Sc₂CuAu (space group P4/mmm) by LDA+SOC -> average DOS within approximately ±0.4 eV of the Fermi level 0.826 states/eV per atom
TaMo (space group P4/nmm), SL with (m, n) = (4, 4) by DFT-r2SCAN -> average DOS within approximately ±0.4 eV of the Fermi level 0.672 states/eV per atom
NaCl-type LaSb by WC -> average DOS within approximately ±0.4 eV of the Fermi level 0.191 states/eV per atom
MgPbS₂ (space group P4/mmm) by PW91 -> average DOS within approximately ±0.4 eV of the Fermi level 0.035 states/eV per atom